DFT results

HSE predicts that Mn8 Sn1 (I4/mmm) ([001] axis strained uniaxially by +2%) has a calculated band gap of 0.00 eV.